r2SCAN+rVV10 predicts that the v$_{Fe}^{×}$ defect in LaMnFeSi$_2$ in I$\bar{4}$m2 (25-atom simulation cell) has a density of states within about 0.4 eV of the Fermi level of 0.610 states/eV per atom, a spin polarisation near the Fermi level of -27.12 %, a net spin moment of the cell of 28.05 μB and a largest spin moment on one atom of 3.607 μB.
HISS predicts that an ultrathin sheet of SrTl$_2$O$_2$ in R$\bar{3}$m (1L) has a calculated smallest direct gap of 3.323 eV.